First-principles data

* Be1 Cd1 Te4 Zn2 (space group Pm): r²SCAN electron effective mass m* 0.14 m_e
* Ba3 O6 W1 (space group C2/m): vdW-DF electron effective mass m* 0.79 m_e
* Ba1 O8 V2 Zr1 (space group P-3m1): HISS+SOC electron effective mass m* 1.06 m_e
* Ag2 Hg1 Se1 Si1 Te3 (space group Cm): HSEsol+SOC electron effective mass m* 0.09 m_e
* Bi1 In1 O4 (space group Cmmm): HISS electron effective mass m* 0.21 m_e
* B1 Cu2 Ga1 Se4 (space group I-4): PBEsol+D3(BJ) electron effective mass m* 0.11 m_e
* Bi1 Cs1 K1 Sc1 Te4 (space group P2/m): PBEsol (remark: doubtful) electron effective mass m* 0.21 m_e
* Cl4 Fr1 K3 (space group Cmmm): PBEsol electron effective mass m* 0.41 m_e
* Br2 Ca1 O4 (space group Ccce): r2SCAN+D3(BJ) (remark: doubtful) electron effective mass m* 0.75 m_e
* Be2 Cd1 Se4 Zn1 (space group Amm2): r²SCAN electron effective mass m* 0.18 m_e
* Be2 C1 N4 Si1 (space group I212121): r²SCAN electron effective mass m* 0.81 m_e
* Na2 O6 Si1 Te1 (space group R3): PBEsol electron effective mass m* 0.51 m_e
* Hf1 S4 Sr2 (space group I4/mmm): PBEsol (remark: doubtful) electron effective mass m* 0.22 m_e
* Ba2 Nb1 O6 Tl1 (space group I4/m): HSE06 electron effective mass m* 0.34 m_e
* Cd1 O4 Sc2 (space group P-42m): PBEsol electron effective mass m* 0.47 m_e
* Sc2AlN3 (space group Pmmn): LMBJ electron effective mass m* 0.47 m_e
* K2 Mg1 S1 Te2 Zn1 (space group Cm): r²SCAN (remark: doubtful) electron effective mass m* 0.26 m_e
* Cd3Zn4Te7 (space group R3m): r²SCAN electron effective mass m* 0.10 m_e
* Mg1 Pb2 S1 Se3 Sn1 (space group Pm): HSE06 (remark: doubtful: the gap is so narrow that the bands may be inverted) electron effective mass m* 0.12 m_e
* Cd1 Pb1 S1 Se1 (space group P3m1): TM electron effective mass m* 0.22 m_e
* Cs1 K1 O2 Tl2 (space group Cm): PBEsol electron effective mass m* 0.44 m_e
* Cl4 Po1 Te3 (space group Cm): rev-vdW-DF2 electron effective mass m* 0.23 m_e
* C7 Pb1 Si6 (space group R3m): r²SCAN electron effective mass m* 0.38 m_e
* Mg1 Pb3 S2 Se2 (space group R3m): r2SCAN+SOC (remark: doubtful: the gap is so narrow that the bands may be inverted) electron effective mass m* 0.30 m_e
* Cd2 Se5 Sn2 Zn1 (space group R3m): r²SCAN electron effective mass m* 0.55 m_e
* Ge3 Si1 (space group P-4m2): PBEsol (remark: doubtful: the gap is so narrow that the bands may be inverted) electron effective mass m* 0.10 m_e
* CaMgIn2I6 (space group Pm): MVS (remark: doubtful) electron effective mass m* 0.56 m_e
* CaCdZn2S4 (space group Amm2): r2SCAN+D3(BJ)-ATM electron effective mass m* 0.20 m_e
* Ba2MgSb2 (space group Cmc21): PBEsol electron effective mass m* 0.33 m_e
* LiScSe2 (space group R-3m): LDA electron effective mass m* 0.54 m_e
* MgCd4S2Se3 (space group R3m): r²SCAN electron effective mass m* 0.14 m_e
* As1 O4 P1 (space group Cmcm): HSE06 electron effective mass m* 1.30 m_e